TaCuAl10 in P-1 was studied in DFT (PBEsol), where its D(E) averaged from about 0.4 eV below to about 0.4 eV above EF equals 0.430 states/eV per atom. Cr3Si-type Nb3Sb was studied in DFT (PBE), where its D(E) averaged from about 0.4 eV below to about 0.4 eV above EF equals 0.609 states/eV per atom, its isotropic shear modulus μ (Hill approximation) equals 82.48 GPa, its Young's modulus E in the Hill approximation equals 213.4 GPa, its stiffness matrix element C11 equals 312.6 GPa, its stiffness matrix element C12 equals 102.1 GPa and its stiffness matrix element C44 equals 70.01 GPa. Au substituting for Cu (next to 2 Al, 6 Cu and 4 Ni) in NiCu2Al in P2/m (under +3.6% of biaxial strain in the (010) plane (on the ordered crystal's own axes), 25% Au) was studied in r2SCAN meta-GGA, where its D(E) averaged from about 0.4 eV below to about 0.4 eV above EF equals 0.439 states/eV per atom. Within DFT (PBEsol), Ta on the Zr site in C15 V2Zr in #227 (on 1 of 8 sublattice sites) (remark: doubtful) is found to have a D(E) averaged from about 0.4 eV below to about 0.4 eV above EF of 1.605 states/eV per atom. S on the As site in pyrite-type PdAs2 (12.5% S-doped) was studied in r2SCAN meta-GGA, where its D(E) averaged from about 0.4 eV below to about 0.4 eV above EF equals 0.291 states/eV per atom. Pd2Ni3Ir3Si8 in Cm was studied in RPBE, where its D(E) averaged from about 0.4 eV below to about 0.4 eV above EF equals 0.262 states/eV per atom. Within DFT (PBEsol), Ge on the Si site (site 4 of 4) in TaTiSi4 in #38 (5% Ge-doped) is found to have a D(E) averaged from about 0.4 eV below to about 0.4 eV above EF of 0.424 states/eV per atom. Within WC, Ba2YCu3O8 in P4/mmm is found to have a D(E) averaged from about 0.4 eV below to about 0.4 eV above EF of 0.534 states/eV per atom.